DFT results

Q: What does HSE06 give for SrAsO3 [C2/m]?
A: The crystal density is 5.773 g/cm³, the nearest-neighbor distance averaged over all atoms is 2.023 Å, the a is 9.610 Å, the b is 5.545 Å, the cell parameter along the c axis is 5.575 Å and the interaxial angle β in the conventional cell is 125.4 °.

Q: What does HSE06 give for a vanadium-on-Cd substitution (site 3 of 4) in Cd2MgSTe2 [Cm, No. 8] (substitution level 1/12)?
A: The calculated largest spacing between adjacent energy levels near the Fermi level is 1.235 eV, the calculated E_LUMO − E_HOMO is 1.235 eV, the total spin magnetic moment of the cell is 3 μB and the largest on-site spin moment is 2.704 μB.

Q: What does PBEsol give for a Sb-on-Se substitution (Sb_{Se}) (site 7 of 7) in Zn4Cd4Se7Te [P3m1, No. 156] (x_Sb = 14.3%) (remark: doubtful)?
A: The total spin magnetic moment of the cell is 0.099 μB and the largest on-site spin moment is 0.035 μB.

Task: estimate the BLYP result for SnAu2SrSe3S [P1, No. 1] (remark: doubtful: it includes the strain energy of another functional's geometry).
Answer: ΔEf -0.7 eV/atom